w-AlN, pair made of a carbon substitutional on nitrogen and the nitrogen vacancy (C$_{N}$–V$_{N}$), charge +3, spin 1/2, about Cs symmetry, nucleus: Al with 3 N at 1.87 to 1.88 Å and 1 C at 2.08 Å, 2.08 Å from the atom with the most spin, mean of 2 alike by r2SCAN on HSE06 geometries -> ²⁷Al quadrupolar coupling constant 8.58 MHz, spin-up minus spin-down electron count in the atom's Voronoi cell 0.051 electrons
amorphous Ga-Zn oxide (Ga:Zn = 1:1), O atom (bonded to 1 Ga and 3 Zn; 3.94 Å from the defect) at interstitial H (charge +1; as a hydroxyl; nearest metals Zn at 2.3 Å, Zn at 2.4 Å, Zn at 2.5 Å, Zn at 2.8 Å and Zn at 3.2 Å) by r2SCAN (remark: not checked against measurements; a learned potential made the glass; without the cell's charged background, about 0.2 eV higher per unit of positive charge; with the core hole its sign may differ) -> initial-state O 1s binding energy relative to the average for oxygen in the defect-free film 0.36 eV, initial-state contribution to the O 1s binding energy shift, referenced to the same atom with no defect present 0.16 eV
InGaZnO$_4$ in the amorphous phase, O atom (bonded to 3 In and 1 Ga at 1.90 to 2.37 Å), defect-free, quenched sample 3 by LAK on r2SCAN geometries (remark: such values missed their lab check; a learned potential made the glass; the sign means little, as η is near 1) -> ¹⁷O NMR quadrupolar coupling parameter C_Q 2.55 MHz
m-HfO$_2$, pair made of a silicon substitutional on hafnium and interstitial fluorine (Si$_{Hf}$–F$_{i}$), charge -1, atom: Si with 1 F at 1.54 Å, 3 O at 1.60 to 1.63 Å and 1 Hf at 2.81 Å, part of the defect by r2SCAN -> ground-state Bader charge of Si 3.21 e
Al$_{0.67}$Sc$_{0.33}$N (wurtzite), La content 8.33% of cation sites, (0001) film at +2% biaxial strain, one quasi-random Al28Sc16La4N48 cell, single domain by r2SCAN+rVV10 -> clamped-ion piezoelectric coefficient e33 -0.43 C/m², relaxed-ion minus clamped-ion piezoelectric constant e33 3.37 C/m², elastic constant C33 without internal-strain relaxation 329 GPa
single Ru adatom on clean GaN(10$\bar{1}$0) by r2SCAN+rVV10 -> nearest-neighbour distance to N at the saddle point for the most facile hop 1.97 Å, Δz from the clean surface's topmost atom, at the saddle point of the hop with the lowest activation energy 1.72 Å, QTAIM (Bader) charge at the saddle point of the lowest-barrier hop 0.21 e, magnitude of the Hirshfeld atomic spin population N↑ − N↓ of the adatom at the easiest hop's saddle point 1.89 Bohr magnetons
aqueous Si–Br bond breaking by H2O with HF as promoter in SiH(SiH$_3$)$_2$–Br (cluster model for Si following halogen-based etching), 3 further explicit waters, etchant at 1 mol/L, associative path by r2SCAN-D4/SMD//B3LYP-D4 (remark: this method missed its lab check; the change with temperature is unreliable; rough, as its top isn't a saddle) -> log10 of the reaction rate per bond in 1/s from the Eyring equation at 80 °C with 1 M etchant 6.7
near-interface oxygen vacancy in a-Al$_2$O$_3$/a-InGa$_3$Zn$_2$O$_8$, 1.1 Å into the amorphous InGa3Zn2O8 from interface 1, total charge 0, reaction: the O vacancy + H2 → 2 H on its cations by r2SCAN + harmonic transition-state theory (remark: one path at one site in one model; only H's modes are counted; no tunnelling; not checked against measurements) -> forward kinetic isotope effect, k$_H$/k$_D$, at 125 °C 4.1, forward kinetic isotope effect, k$_H$/k$_D$, at 400 °C 2.7, k$_r$,H/k$_r$,D at 125 °C 3.2, k$_r$,H/k$_r$,D at 400 °C 2.1
HfI$_4$/RuAl(110) adsorption system with a bare substrate, coverage 1.00 per nm², intact by r2SCAN+rVV10 (remark: partly dissociated, with a bond stretched by over 18%) -> slab deformation energy 0.41 eV, E$_{def}$(adsorbate) 4.59 eV, adsorbate-slab interaction energy, excluding deformation energies -10.22 eV, adsorption energy contribution from nonlocal vdW correlation -1.13 eV, ΔZPE of adsorption 0.00 eV, harmonic wavenumber of the highest-frequency adsorbate mode 226 1/cm
splitting of the Si–O linkage of Si(NH$_2$)$_3$-OSiH$_3$ (a molecular model of silicon oxynitride) by the HF$_2$⁻ anion in aqueous media, 3 further explicit waters, etchant at 1 mol/L, associative path by PBE0-D3(BJ)/SMD//B3LYP-D4 (remark: this method missed its lab check) -> G(reactant complex) − G(separated reactants) at 25 °C 16.1 kJ/mol, relative Gibbs energy of TS1 (Si-F formation, 25 °C, separated reactants taken as zero) 35.2 kJ/mol, G(first intermediate, adduct) − G(separated reactants) at 25 °C -27.1 kJ/mol, relative Gibbs energy of TS2 (2 H transfers, 25 °C, separated reactants = 0) 28.7 kJ/mol, second-intermediate free energy referenced to the free reactants (adduct, 25 °C) 28.4 kJ/mol, ΔG‡ for Si-O cleavage with H transfer via TS3 measured from the separated reactants at 25 °C 52.6 kJ/mol
Ga-Zn-O in the amorphous phase (Ga:Zn at. ratio 5:1), O atom (neighbours Ga at 1.88 Å (which has 5 O), Ga at 1.88 Å (4 O), Ga at 1.97 Å (5 O)), defect-free, quenched sample 1 by r2SCAN (remark: not checked against measurements; a learned potential made the glass) -> initial-state O 1s binding energy relative to the average for oxygen in the defect-free film 0.33 eV
OH overlayer on NiSi(111) with both Ni and Si exposed, 1.16 nm² cell by optB88-vdW//rev-vdW-DF2 (remark: not checked against measurements; the surface itself rearranges; may be far too high, as forms that rebuild the surface were set aside) -> average formation energy per adsorbate at a coverage of 13.8 nm⁻², relative to gas-phase H$_2$O and H$_2$ -0.99 eV, average formation energy per adsorbate at a coverage of 14.7 nm⁻², relative to gas-phase H$_2$O and H$_2$ -0.95 eV
[Ru(H$_2$O)$_6$]³⁺(aq) + C$_3$H$_6$NO$_2$⁻(aq) ⇌ [Ru(C$_3$H$_6$NO$_2$)(H$_2$O)$_4$]²⁺(aq) + 2 H$_2$O, ligand, in any protonation state: L-alaninate by ωB97M-V/C-PCM//B3LYP-D4 with no outer waters (remark: the same calculation in ωB97M-V/SMD missed its lab check) -> log10 of the stability constant at 25 °C 39.7
H loss from adsorbed CH$_3$CHCH$_2$ to give CH$_3$CCH$_2$* and H* on β-Mo$_2$N(001) with Mo/N termination by harmonic transition-state theory on rev-vdW-DF2 (remark: this method missed its lab check on barriers) -> log10(k$_1$/s⁻¹), forward step, T = 200 °C 9.3, log10(k$_1$/s⁻¹), forward step, T = 300 °C 9.9, log10(k$_1$/s⁻¹), forward step, T = 400 °C 10.4, 300 °C reverse rate constant per site at unit coverages, log10(k/s⁻¹) 7.3, log10 of the reactive sticking probability at 300 °C 0.0
amorphous InGaZnO_x (In/Ga/Zn molar ratio 3/2/1), 13 O atoms (those within 4 Å of the defect) at an O vacancy holding one H (charge -1; as H on metal; the missing O was bonded to 2 In and 1 Zn; nearest metals In at 2.0 Å, Zn at 2.3 Å, In at 2.5 Å, Ga at 2.8 Å and Ga at 3.4 Å) by r2SCAN (remark: not checked against measurements; a learned potential made the glass; it may ionize in a larger cell; metals trap two of the electrons, and in HSE06 such forms are almost never as stable as charge +1; without the cell's charged background, about 0.2 eV higher per unit of positive charge) -> average defect-induced change in the initial-state O 1s binding energy of the same atoms 0.09 eV
CH$_3$C(CH)C(CH$_2$)CH$_3$ + O → CH$_3$C(C)C(CH$_2$)CH$_3$ + OH reaction with all species adsorbed on Ru(10$\bar{1}$5) by rev-vdW-DF2 (remark: this method missed its lab check) -> activation barrier with respect to the separately adsorbed reactants 1.03 eV
reaction CH3OH* → CH3* + OH* on Ir(111) precovered with 1.9 (EtCp) per nm², 1.61 nm² cell by optB88-vdW//rev-vdW-DF2 (remark: the same calculation in rev-vdW-DF2 missed its lab check on clean surfaces' barriers) -> activation energy (E$_a$) relative to the adsorbed reactant state 1.92 eV, reverse barrier height, E$_b$,rev, from products at infinite separation on the surface 2.04 eV, energy of the activated complex relative to the reactant in the gas phase 1.26 eV
clean W(110) surface, reaction Ti(NMe2)4 → C8H23N4Ti* + H* (by C-H scission; Ti(NMe2)4 = tetrakis(dimethylamido)titanium), 1.13 nm² cell, gas at 10 Pa by transition-state theory on rev-vdW-DF2//r2SCAN+rVV10 (remark: this method missed its lab check on sticking probabilities) -> log10(net TOF / s⁻¹) at 150 °C, without competing reactions 4.2, log10(net TOF / s⁻¹) at 250 °C, without competing reactions 4.2, log10(net TOF / s⁻¹) at 350 °C, without competing reactions 4.1, log10(net TOF / s⁻¹) at 450 °C, without competing reactions 4.1
an isolated pair of neutral Na and Ir atoms, lowest electronic state found, positive if the Ir end is positive by scalar-relativistic r2SCAN -> dipole moment function μ(R) at R = 2 Å -5.09 D, dipole moment function μ(R) at R = 2.2 Å -5.50 D
TaC (Fm$\bar{3}$m, #225), randomly distributed substitutional H on C sites, 12.0 per 100 lattice sites, or 24% of the C sites by r2SCAN on PBEsol geometries -> density of states at the Fermi level 0.26 states/(eV atom)
gaseous PF2Cl⁺, doublet, cation of: chlorodifluorophosphine by ωB97X-D3(BJ) -> P(center)–F(ligand) distance 1.515 Å, d(P–Cl) 1.920 Å, bond angle ∠(Cl–P–F) 111 deg, angle between two P–F bonds 106 deg
an N vacancy near the interface of SiO2 on Si3N4, 1.1 Å into the amorphous SiO2 from interface 1, at a site bonded to 3 Si, Fermi level at the VBM of amorphous Si3N4, against N2 molecules by HISS (remark: one site in one model; the defect moves or rebonds away from this site; not converged with the cell's size; not checked against measurements) -> defect formation energy E$_f$ for q = +1 0.40 eV
GaN (wurtzite), Lu content 16.7% of cation sites, (0001) film at +3% biaxial strain, one quasi-random Ga40Lu8N48 cell, uniform polarization reversal through the layered hexagonal structure by PBEsol (remark: not checked against measurements) -> ΔE$_{sw}$ (switching barrier) 296.3 meV per formula unit, energy difference between the reversed and initial states at fixed dopant positions 0.1 meV per formula unit, switched charge density along c divided by two (P$_s$) 110.0 μC/cm2
the aqueous equilibrium [TiO(HPO4)(H2O)4] ⇌ [Ti(HPO4)(OH)3(H2O)2]⁻ + H⁺, ligand, in any protonation state: phosphate by PBE0-D3(BJ)/SMD//B3LYP-D4 with 12 explicit outer waters (remark: the same calculation in ωB97M-V/SMD missed its lab check; the method's mean absolute error on like measurements is 2.2 log units) -> pK_a at 25 °C 0.8
added Mo atom in hydrogenated amorphous silicon carbide with 42% H (SiC:H), charge 0, mean over cells' lowest sites by r2SCAN (remark: this method missed its lab check; the glass is a bond-switching model) -> d$_{NN}$ of Mo 1.70 Å
gas-phase reaction WCp2H2 + NH3 → WCp2H(NH2) + H2 by transition-state theory on PBE0-D3(BJ) (remark: not checked against measurements; the barrier from the reactants' complex may be much higher) -> log10 of the pseudo-first-order rate constant in s⁻¹ at 100 Pa of co-reactant and 200 °C -24.1, log10 of the pseudo-first-order rate constant in s⁻¹ at 100 Pa of co-reactant and 300 °C -19.4, log10 of the pseudo-first-order rate constant in s⁻¹ at 100 Pa of co-reactant and 400 °C -16.0
wet-etch step in which HF and H$_3$O⁺ in water jointly break the Si-N bond of the SiCN cluster model Si(OH)$_3$-N(CH$_3$)$_2$, 3 further explicit waters, etchant at 1 mol/L, its parts already together, associative path by LC-ωPBE-D3(BJ)/SMD//B3LYP-D4 (remark: this method missed its lab check; the change with temperature is unreliable; ωB97M-V's Si-N barriers are far below those from measured etch rates) -> base-10 logarithm of the per-bond Eyring rate in s⁻¹ at 80 °C and a pre-associated etchant concentration of 1 mol L⁻¹ 6.9
bare TiC(100) surface, etch step NF3(g) → F (on 1 Ti) + NF2 (on 1 Ti) (NF3 breaking its N-F bond), 1.21 nm² cell by r2SCAN+rVV10 (remark: not checked against measurements; the path was followed in a higher electronic state) -> product energy with respect to the separated reactants -2.13 eV
reaction AlH$_2$(CF$_3$)(g) + e⁻ → AlH$_2$(g) + CF$_3$⁺(g) + 2e⁻ by CCSD(T)//ωB97X-D3(BJ) (remark: not checked against measurements) -> reaction threshold energy from thermochemistry at 0 K 12.46 eV
gaseous Mo(C2H4), name: (ethylene)molybdenum by r2SCAN-D4//ωB97X-D3(BJ) (remark: not checked against measurements; a ground state's spin is unsure) -> adiabatic electron affinity 0.41 eV, anion vertical electron detachment energy (VEDE) 0.39 eV
(0001)-oriented wurtzite Al$_{0.67}$Sc$_{0.33}$N between shorted (111)-oriented platinum electrodes, 16 cation planes thick, ordered alloy with zigzag chains of the rarer cation, fcc Pt strained to fit the film, abrupt single-domain model, at the interface that the polarization points away from by r2SCAN+rVV10 (remark: not checked against measurements) -> surface density of contacts between the film's Al and the electrode's Pt 21.7 per nm², d$_{min}$(Al_film–Pt_electrode) 3.01 Å, mean separation of film Al and electrode Pt atoms in contact across the interface 3.05 Å
AuTe2Cl (No. 63), relaxed using the r2SCAN functional, a the shortest axis and b the longest by PBEsol (remark: without dispersion, so weakly bound layers or chains may lie too far apart; its Fermi surface is small, so slight doping could change this greatly) -> (ρ₀λ)_a, constant mean free path 100 ×10⁻¹⁶ Ω m², product of bulk resistivity and electron mean free path for current along b, with constant mean free path 3080 ×10⁻¹⁶ Ω m², (ρ₀λ)_c, constant mean free path 118 ×10⁻¹⁶ Ω m², constant-mean-free-path ρλ (harmonic mean over the three principal axes) 160 ×10⁻¹⁶ Ω m²